Computed values

Crystal & System & Theory & Remark & IE of occupied level 30, numbered from the top with degenerate levels merged [eV] \\
\hline
gaseous Si(OMe)3(dmp) & name: (3-dimethylaminopropyl)trimethoxysilane & G0W0@ωB97X-D3(BJ)//ωB97X-D3(BJ) & not checked against measurements & 31.4 \\